Computed values

crystal & method & E$_{BS}$(M$_{S}$ = 0) − E(S = 1) [kJ/mol] \\
\hline
gaseous IrHF2 & ωB97M-V//PBE0-D3(BJ) & 28.2 \\